Crystal  Symmetry  Method  Remark  Energy of formation [eV per atom]
MgTi3C  Pm-3m  MS-PBEl  -  -0.4
tetragonal SrBi$_4$O$_6$Br$_2$  I4/mmm, #139  SevenNet-0 (machine-learned potential)  doubtful: it includes the strain energy of another functional's geometry  -1.5
hexagonal Ru$_2$B$_3$  P6$_3$/mmc, #194  PBEsol  -  -0.4
monoclinic GaSiTe$_3$  C2/m, #12  LDA  doubtful: it includes the strain energy of another functional's geometry  -0.1
orthorhombic HgGe$_2$SnSe$_4$  Cmmm, #65  LDA  doubtful: it includes the strain energy of another functional's geometry  -0.2
orthorhombic Hf$_4$CN$_3$  Cmmm, #65  MS0  -  -1.6
orthorhombic Cs$_2$SnF$_2$Br$_2$Cl$_2$  Fmmm, #69  BLYP  doubtful: it includes the strain energy of another functional's geometry  -1.9
monoclinic Ga$_5$Al$_3$P$_6$As$_2$  Cm, #8  rSCAN  doubtful: it includes the strain energy of another functional's geometry  -0.6
monoclinic FeV$_2$S$_6$  C2/m, #12  optB88-vdW  doubtful: it includes the strain energy of another functional's geometry  -1.1
monoclinic FePtPdNi  P2/m, #10  r2SCAN+rVV10  doubtful: it includes the strain energy of another functional's geometry  -0.1
tetragonal LuGaSn$_2$  P4/nmm, #129  r2SCAN+D3(BJ)  doubtful: it includes the strain energy of another functional's geometry  -0.4
cubic Mg$_6$SnO$_8$  Fm-3m, #225  PBEsol  -  -2.6